First-principles data

EuRu4P12 (Im-3) by r2SCAN → mean Bader charge (Eu) 1.52 e, mean Bader charge (Ru) 0.06 e, mean Bader charge (P) -0.15 e
H5KO9S2 (P21/c) by r2SCAN shifted to the HSE06 gap → refractive index at long wavelengths 1.50, electronic permittivity 2.24, refractive index at 589 nm 1.51, birefringence at long wavelengths 0.065, birefringence at 589 nm 0.067, Abbe number 88